Computed values

With r2SCAN+U and HSE06, we obtain for MnPtHfO6 [P42nm] a strongest infrared line wavenumber of 507 cm⁻¹, an infrared intensity IIR of the strongest IR-active phonon of 2752 km/mol, a total IR intensity of 9270 km/mol and a frequency of the highest polar LO mode of 781 cm⁻¹.

Calculations on monoclinic Sr2InWO6 [P2_1/c] with r2SCAN+U yield an average on-site IFC (Sr) of 110 N/m, an average on-site IFC (In) of 280 N/m, an average on-site IFC (W) of 540 N/m and an average on-site IFC (O) of 183 N/m.

Calculations on orthorhombic Sr4RhNbO8 [Cmmm] with r2SCAN meta-GGA yield a formation energy of -2.8 eV atom⁻¹.

With r2SCAN meta-GGA, we obtain for CuMn4AlSe8 [F-43m] a root-mean-square displacement of Cu along one axis at 298 K of 0.116 Å, a root-mean-square displacement of Mn along one axis at 298 K of 0.103 Å, a root-mean-square displacement of Al along one axis at 298 K of 0.097 Å and a root-mean-square displacement of Se along one axis at 298 K of 0.102 Å.

Calculations on rutile-type IrO2 (temp. 300 K) with r2SCAN meta-GGA (remark: metallic, and in good metals electrons carry most of the heat; the lattice part leaves out scattering by electrons, so may be too high) yield a Wiedemann–Franz estimate of κe at T = 300 K of 85 W/(m·K), a lattice heat conductivity of 170 W/(m·K), a monoisotopic lattice thermal conductivity of 180 W/(m·K), a lattice thermal conductivity κL for 100 nm grains of 58 W/(m·K), a lattice thermal diffusivity of 65 mm²/s, a constant-volume heat capacity of 2.69 MJ/(m³ K) and an anharmonic phonon linewidth as a percentage of phonon frequency (weighted by heat capacity) of 0.26.

Calculations on rhombohedral CdGaAsS [R3m] with HSE06+SOC yield a Seebeck coefficient at zero doping and T = 900 K of -493 μV K⁻¹.

With r2SCAN+rVV10, we obtain for monoclinic C6H4CuN6O2 [P2_1/m] an average on-site IFC (Cu) of 209 N/m, an average on-site IFC (C) of 836 N/m, an average on-site IFC (O) of 413 N/m, an average on-site IFC (N) of 610 N/m and an average on-site IFC (H) of 236 N/m.

With r2SCAN meta-GGA, we obtain for orthorhombic TeO3 [Pnma] (temp. 600 K) a median phonon MFP for thermal transport of 32 nm, a median group velocity vg of the heat carriers of 4.8 km s⁻¹ and a τ_median of heat-conducting phonons of 6.7 ps.

With r2SCAN meta-GGA, we obtain for rhombohedral Nb2Ru3Ge2 [R3m] (temp. 300 K) an a-axis lattice thermal conductivity of 14 W/(m·K), a κ_lat (b axis) of 14 W/(m·K) and a c-axis lattice thermal conductivity of 12 W/(m·K).

Calculations on electrons in Ba2BiO4 [P1] with HSE06+SOC yield a Seebeck coefficient at 600 K and a carrier concentration of 1e+18 cm⁻³ of -517 μV K⁻¹, a Seebeck coefficient at 600 K and a carrier concentration of 1e+19 cm⁻³ of -407 μV K⁻¹, a Seebeck coefficient at 600 K and a carrier concentration of 1e+20 cm⁻³ of -215 μV K⁻¹ and a Seebeck coefficient at 600 K and a carrier concentration of 1e+21 cm⁻³ of -50 μV K⁻¹.

Calculations on wurtzite BeSe with r2SCAN meta-GGA yield a root-mean-square displacement of Be along one axis at 0 K of 0.067 Å and a root-mean-square displacement of Se along one axis at 0 K of 0.038 Å.

Calculations on p-type transport in orthorhombic SrYAgTe2Se [Cmcm] with HSE06+SOC yield a Seebeck coefficient at 600 K and a carrier concentration of 1e+18 cm⁻³ of 538 μV K⁻¹, a Seebeck coefficient at 600 K and a carrier concentration of 1e+19 cm⁻³ of 344 μV K⁻¹, a Seebeck coefficient at 600 K and a carrier concentration of 1e+20 cm⁻³ of 171 μV K⁻¹ and a Seebeck coefficient at 600 K and a carrier concentration of 1e+21 cm⁻³ of 51 μV K⁻¹.